Simulation summary

At the HSE level, a neutral C vacancy in Ti4AuC2As [P-6m2] (32-atom cell) shows a D(E) averaged from about 0.4 eV below to about 0.4 eV above EF of 0.505 states/eV per atom.
At the HSE12 level, Zr2Ti3V3N4 [Pm, No. 6] shows a D(E) averaged from about 0.4 eV below to about 0.4 eV above EF of 0.309 states/eV per atom.
According to r²SCAN+D3(BJ)-ATM, substitutional zinc on the aluminum site (site 3 of 3) in Y2RhAl8 [P4/mmm, No. 123] (6.25% Zn) has a D(E) averaged from about 0.4 eV below to about 0.4 eV above EF of 0.283 states/eV per atom.
At the LDA level, substitutional nitrogen on the oxygen site in Cu6InO8 [I4/mmm, No. 139] (1 in 16) shows a D(E) averaged from about 0.4 eV below to about 0.4 eV above EF of 0.445 states/eV per atom.
At the r²SCAN level, a neutral titanium monovacancy in MgZr3Ti2 [P4/mmm, No. 123] (24-atom cell) shows a D(E) averaged from about 0.4 eV below to about 0.4 eV above EF of 1.014 states/eV per atom.
At the SG4 level, Hf3NbAl8 [R3m, No. 160] shows a D(E) averaged from about 0.4 eV below to about 0.4 eV above EF of 0.433 states/eV per atom.
At the AM05 level, PdPtNi3 [Pm, No. 6] shows a D(E) averaged from about 0.4 eV below to about 0.4 eV above EF of 1.539 states/eV per atom, a DOS spin polarization near EF of -56.89 % and a max. atomic spin moment ms of 0.777 Bohr magnetons.
At the GGA-PBEsol level, Pd substituting for Si in HfNi2Si2 [I4/mmm] (5.56% Pd) shows a D(E) averaged from about 0.4 eV below to about 0.4 eV above EF of 0.586 states/eV per atom.
According to revTPSS, CoNiAl3 [P3m1, No. 156] has a D(E) averaged from about 0.4 eV below to about 0.4 eV above EF of 0.550 states/eV per atom.
According to r²SCAN, LaIr3Pt2 [P6/mmm, No. 191] has a D(E) averaged from about 0.4 eV below to about 0.4 eV above EF of 0.768 states/eV per atom.
At the HSE level, substitutional niobium on the titanium site (next to 8 Pt, 2 Ta and 2 Ti) in Ti2TaPt3 [Imma, No. 74] (1 in 12) shows a D(E) averaged from about 0.4 eV below to about 0.4 eV above EF of 0.596 states/eV per atom.
At the r²SCAN level, a neutral nickel monovacancy (4-fold site) in CuNi5Te8 [I-4m2, No. 119] (28-atom cell) shows a D(E) averaged from about 0.4 eV below to about 0.4 eV above EF of 0.584 states/eV per atom.